| Crystal | Space group | Method | Result | lab value |
|---|---|---|---|---|
| KTaH2Cl8 | P-1 | HSE06 | theoretical band-gap energy 4.1 eV | - |
| Na2NbF7 | C2/c | HSE06 | theoretical band-gap energy 7.0 eV | - |
| Sc₅In | Cmmm, #65 | r2SCAN | scandium 3d occupation number per atom 1.8; occupied Sc 3d band centre relative to EF -1.01 eV; indium 5s occupation number per atom 1.3; occupied In 5s band centre relative to EF -5.84 eV; indium 5p occupation number per atom 2.9; occupied In 5p band centre relative to EF -1.93 eV | - |
| BaAuSn₂ | Cmcm, #63 | r2SCAN | modulus of rigidity (G) 25.1 GPa; Young's modulus E 64.9 GPa; lateral contraction ratio ν 0.29; ρ 8.07 g/cc; modulus of hydrostatic compression 51.2 GPa; universal anisotropy index A^U 0.36 | - |
| Sr₈PdBi₅ | I-4, #82 | r2SCAN+rVV10 | principal component of the electric field gradient at the palladium site -2.85 ×10²¹ V/m²; (Vxx − Vyy)/Vzz at the Pd site 0.00; magnitude of e²qQ/h at the Pd site 45.4 MHz; highest nuclear quadrupole resonance frequency of palladium 13.6 MHz | - |
| Ho₂RhIn₈ | P4/mmm, #123 | r2SCAN | density of states at the Fermi level 0.36 per eV per atom | - |
| Mg₂Fe₇O₁₂ | C2/c, #15 | r2SCAN+U | hole mass 9° off [101] 2.3 mₑ; hole mass 18° off [10−1] 5.8 mₑ | - |
| YTh3P4 | Pm-3m | r2SCAN | ratio of absorption cross-section to particle volume for a small sphere suspended in water at wavelengths of 400 to 700 nm 8.6 μm²/μm³; ratio of absorption cross-section to particle volume for a small sphere suspended in water at wavelengths of 700 to 1350 nm 22 μm²/μm³ | - |
| SrLaO₂(O₂) | Cm, #8 | r2SCAN | conduction-band effective mass 3.70 mₑ | - |
| Sr₂Ni₃IrSb₄ | P-4m2, #115 | r2SCAN | bare plasma frequency ωpl 3.68 eV; root-mean-square Fermi velocity 4.00 ×10⁵ m/s; ρ·λ 16.3 ×10⁻¹⁶ Ω m²; min. plasma freq. 2.22 eV; maximum plasma frequency 4.23 eV; electrical resistivity times electron mean free path (ρ·λ) for transport along the best axis 12.5 ×10⁻¹⁶ Ω m² | - |
| Pb4FeSb3O13 | R3m | r2SCAN+U | maximum local spin magnetic moment μ_spin within a sphere 4.05 μ_B | - |
| KLiNp2Cl8 | P-1 | r2SCAN+U | energy above the convex hull 92 meV per atom; ρ 3.66 g/cc | - |
| La₈CoRh₂Au | P2/m, #10 | r2SCAN | principal component of the electric field gradient at the cobalt site -9.32 ×10²¹ V/m²; (Vxx − Vyy)/Vzz at the Co site 0.23; magnitude of e²qQ/h at the Co site 94.7 MHz; highest nuclear quadrupole resonance frequency of cobalt 20.2 MHz; principal component of the electric field gradient at the rhodium site -11.4 ×10²¹ V/m²; (Vxx − Vyy)/Vzz at the Rh site 0.86 | - |
| K3NbS4 | Pnma | r2SCAN+rVV10 shifted to the HSE06 gap | n (E ∥ a, λ = 589 nm) 2.21; refractive index n along [010] at λ = 589 nm 2.23; refractive index at 589 nm for light polarized along c 2.19 | - |
| ScAu2Zn2Ga | P-3m1 | r2SCAN | ε1 at 633 nm -12; absorptive part ε2 of the complex permittivity for 633 nm light 21 | - |
| Zr4NiPd | Cmmm | r2SCAN | reflectance at a wavelength of 450 nm 56 %; reflectance at a wavelength of 550 nm 59 %; reflectance at a wavelength of 633 nm 63 %; reflectance at a wavelength of 650 nm 64 % | - |
| Hf₄C₂BiSb | P-6m2, #187 | r2SCAN | hyperbolic bandwidth 0.00 eV; mean imaginary part of the interband dielectric function from 800 to 2500 nm 29 | - |
| Ni2Rh3Pt8 | P-1 | r2SCAN | nickel 3d occupation number per atom 8.7; occupied Ni 3d band centre relative to EF -2.24 eV; rhodium 4d occupation number per atom 8.2; occupied Rh 4d band centre relative to EF -2.76 eV; platinum 5d occupation number per atom 8.9; occupied Pt 5d band centre relative to EF -3.64 eV | - |
| Sr₃La₃Si₄ | Amm2, #38 | r2SCAN | bare plasma frequency ωpl 0.65 eV; root-mean-square Fermi velocity 1.68 ×10⁵ m/s; ρ·λ 220 ×10⁻¹⁶ Ω m²; min. plasma freq. 0.48 eV; maximum plasma frequency 0.79 eV; electrical resistivity times electron mean free path (ρ·λ) for transport along the best axis 153 ×10⁻¹⁶ Ω m² | - |
| La₂Ir₂Al | Cmce, #64 | r2SCAN | aluminum 3p occupation number per atom 2.0; occupied Al 3p band centre relative to EF -3.01 eV | - |
| AFI-type silicon dioxide | - | r2SCAN | conduction-band effective mass 0.67 mₑ | SiO2 (amorphous): electron mass 0.5 m_e (film, tunnelling effective mass, thermally grown thin oxide, Fowler-Nordheim tunnelling) |
| Sr₂PdPuO₆ | R-3, #148 | r2SCAN shifted to the HSE06 gap | theoretical absorption onset energy minus bandgap 0.01 eV; direct-transition absorption onset at α = 10 × 10⁴ cm⁻¹ 2.10 eV; linear absorption coefficient (direct transitions, 589 nm) 11 per μm; photovoltaic efficiency limit of a 0.5 μm film from direct optical transitions 21.5 % | - |
| ScHf₃Si₄ | Pm, #6 | r2SCAN | bare plasma frequency ωpl 3.07 eV; root-mean-square Fermi velocity 3.85 ×10⁵ m/s; ρ·λ 21.8 ×10⁻¹⁶ Ω m²; min. plasma freq. 2.72 eV; maximum plasma frequency 3.27 eV; electrical resistivity times electron mean free path (ρ·λ) for transport along the best axis 18.8 ×10⁻¹⁶ Ω m² | - |
| Ca₂InSi | P2₁/m, #11 | r2SCAN | average QTAIM atomic volume of Ca 15.9 Å^3; average QTAIM atomic volume of In 39.8 Å^3; average QTAIM atomic volume of Si 38.4 Å^3 | - |